Calculated properties

Q: What does PET-OMat-S (machine-learned potential) give for SrPd2Si2 (P4/nmm) (+3.38% shear strain between [001] and [110])?
A: The energy relative to the unstrained cell is 3.016 meV/atom and the shear stress is 1.515 GPa.

Task: estimate the PET-MAD-S 1.6+D3(BJ) (machine-learned potential) result for La2GeCl2 (R-3m) (+0.8% biaxial strain in the (0001) plane).
Answer: energy relative to the unstrained cell 0.955 meV/atom and mean in-plane stress, positive in tension 0.607 GPa

Task: estimate the PBEsol result for TaNO (C2/m) (+0.8% biaxial strain in the (100) plane).
Answer: energy relative to the unstrained cell 1.795 meV/atom and mean in-plane stress, positive in tension 2.830 GPa

Task: estimate the r2SCAN result for SrSnO3 (Imma) (+1.2% uniaxial strain along [010]).
Answer: energy relative to the unstrained cell 1.251 meV/atom and uniaxial stress, positive in tension 2.718 GPa

Q: What does GFN1-xTB (tight binding) give for In3BP4 (Imm2) (+2.4% biaxial strain in the (001) plane)?
A: The energy relative to the unstrained cell is 4.076 meV/atom and the mean in-plane stress, positive in tension is 1.273 GPa.

Q: What does MACE-MPA-0 (machine-learned potential) give for LaCr2Si2 (I4/mmm) (-1.6% uniaxial strain along [110])?
A: The energy relative to the unstrained cell is 1.419 meV/atom and the uniaxial stress, positive in tension is -1.588 GPa.

Task: estimate the LDA result for 2H-Si (+0.75% shear strain between [0001] and [1-100]).
Answer: energy relative to the unstrained cell 0.168 meV/atom and shear stress 0.367 GPa

Task: estimate the SevenNet-l3i5 (machine-learned potential) result for Sc6O (P-31m) (-3.6% biaxial strain in the (0001) plane).
Answer: energy relative to the unstrained cell 29.11 meV/atom and mean in-plane stress, positive in tension -5.918 GPa